| formula | case | method | remark | result |
|---|---|---|---|---|
| sublimation 1/2 Ti2(dmae)4(C2H4O2)2(s) → TiC10H24N2O4(g) (C2H4O2 has SMILES [O-]CC[O-]) | molecular crystal, space group P-1, 1 formula unit per primitive cell | rev-vdW-DF2 | this method missed its lab check on differences between like compounds; this functional's sublimation energies depend on the pseudopotentials | electronic energy change on sublimation (no vibrational terms) 136.2 kJ/mol; enthalpy of sublimation at 298 K 132.3 kJ/mol |
| sublimation 1/2 Ga2(CH2SiMe3)4(OiPr)2(s) → GaC11H29OSi2(g) (CH2SiMe3 has SMILES C[Si](C)(C)[CH2-]) | molecular crystal, space group P-1, 2 formula units per primitive cell, hypothetical packing copied from the In analogue | r2SCAN+rVV10//rev-vdW-DF2 | the same calculation in rev-vdW-DF2 missed its lab check on differences between like compounds | electronic energy change on sublimation (no vibrational terms) 172.6 kJ/mol; molar enthalpy of sublimation at T = 298 K, taken as the electronic sublimation energy minus 2RT 167.7 kJ/mol |
| solid Fe(C11H11ClSi) (C11H11ClSi has SMILES C[Si](Cl)(c1ccc[cH-]1)c1ccc[cH-]1) | molecular crystal, space group Cc, 2 formula units per primitive cell | r2SCAN+rVV10//rev-vdW-DF2 | the same calculation in rev-vdW-DF2 missed its lab check on differences between like compounds | electronic energy change on sublimation (no vibrational terms) 101.4 kJ/mol; enthalpy of sublimation at 298 K 96.4 kJ/mol |
| solid Co(tmeda)(C4H14NSi2)2 (C4H14NSi2 has SMILES C[SiH](C)[N-][SiH](C)C) | molecular crystal, space group P21/c, 4 formula units per primitive cell | r2SCAN+rVV10//rev-vdW-DF2 | the same calculation in rev-vdW-DF2 missed its lab check on differences between like compounds | electronic energy change on sublimation (no vibrational terms) 141.1 kJ/mol; molar enthalpy of sublimation at T = 298 K, taken as the electronic sublimation energy minus 2RT 136.1 kJ/mol |
| solid CuGa2(C5H10O2)2(tBu)4 (C5H10O2 has SMILES CC(C)(C[O-])C[O-]) | molecular crystal, space group P-1, 3 formula units per primitive cell, an ordered model of a disordered crystal | r2SCAN-D4//rev-vdW-DF2 | the same calculation in rev-vdW-DF2 missed its lab check on differences between like compounds | electronic energy change on sublimation (no vibrational terms) 130.6 kJ/mol; molar enthalpy of sublimation at T = 298 K, taken as the electronic sublimation energy minus 2RT 125.7 kJ/mol; D4 dispersion correction to the static sublimation energy 98.9 kJ/mol |
| solid Cr(C4H7)(C5H5)(CO)2 (C4H7 has SMILES C=C([CH2-])C) | molecular crystal, space group P21/c, 4 formula units per primitive cell | r2SCAN+rVV10//rev-vdW-DF2 | the same calculation in rev-vdW-DF2 missed its lab check on differences between like compounds | electronic energy change on sublimation (no vibrational terms) 106.9 kJ/mol; enthalpy of sublimation at 298 K 100.7 kJ/mol |
| solid Os(C8H10O)(acac)2 (C8H10O has SMILES C1=CC2CC=CC(C1)O2) | molecular crystal, space group P-1, 2 formula units per primitive cell, hypothetical packing copied from the Ru analogue | PBE0-D4//rev-vdW-DF2 | the same calculation in rev-vdW-DF2 missed its lab check on differences between like compounds | electronic energy change on sublimation (no vibrational terms) 129.0 kJ/mol; enthalpy of sublimation at 298 K 122.7 kJ/mol; D4 dispersion correction to the static sublimation energy 141.6 kJ/mol |
| solid Hf(C15H39N4Si3)(NHtBu) (C15H39N4Si3 has SMILES C[Si](C)(C)[N-]CCN(CC[N-][Si](C)(C)C)CC[N-][Si](C)(C)C) | molecular crystal, space group Cc, 2 formula units per primitive cell, hypothetical packing copied from the Zr analogue, an ordered model of a disordered crystal | r2SCAN+rVV10//rev-vdW-DF2 | the same calculation in rev-vdW-DF2 missed its lab check on differences between like compounds | electronic energy change on sublimation (no vibrational terms) 138.6 kJ/mol; enthalpy of sublimation at 298 K 136.0 kJ/mol |
| solid Os(cod)(C6H4F2) (C6H4F2 has SMILES Fc1ccc(F)cc1) | molecular crystal, space group P212121, 4 formula units per primitive cell, hypothetical packing copied from the Ru analogue | PBE0-D4//rev-vdW-DF2 | the same calculation in rev-vdW-DF2 missed its lab check on differences between like compounds | electronic energy change on sublimation (no vibrational terms) 93.2 kJ/mol; molar enthalpy of sublimation at T = 298 K, taken as the electronic sublimation energy minus 2RT 88.2 kJ/mol; D4 dispersion correction to the static sublimation energy 101.6 kJ/mol |
| solid Cr(C10H12O)(CO)3 (C10H12O has SMILES OC1CCCc2ccccc21) | molecular crystal, space group P21/c, 8 formula units per primitive cell | r2SCAN+rVV10//rev-vdW-DF2 | the same calculation in rev-vdW-DF2 missed its lab check on differences between like compounds | electronic energy change on sublimation (no vibrational terms) 139.6 kJ/mol; molar enthalpy of sublimation at T = 298 K, taken as the electronic sublimation energy minus 2RT 134.6 kJ/mol |
| solid Nd(ptac)3(bipy) | molecular crystal, space group P-1, 2 formula units per primitive cell | r2SCAN+rVV10//rev-vdW-DF2 | the same calculation in rev-vdW-DF2 missed its lab check on differences between like compounds | electronic energy change on sublimation (no vibrational terms) 230.7 kJ/mol; molar enthalpy of sublimation at T = 298 K, taken as the electronic sublimation energy minus 2RT 225.8 kJ/mol |
| solid Ru(C8H10)(acac)2 (C8H10 has SMILES C1=CC2C=CC1CC2) | molecular crystal, space group P21, 8 formula units per primitive cell | rev-vdW-DF2 | this method missed its lab check on differences between like compounds; this functional's sublimation energies depend on the pseudopotentials | electronic energy change on sublimation (no vibrational terms) 128.5 kJ/mol; molar enthalpy of sublimation at T = 298 K, taken as the electronic sublimation energy minus 2RT 123.6 kJ/mol; rigid-molecule static sublimation energy (in-crystal molecular geometry) 135.4 kJ/mol; negative of the monomer deformation energy in the crystal (−E$_{def}$) -6.9 kJ/mol |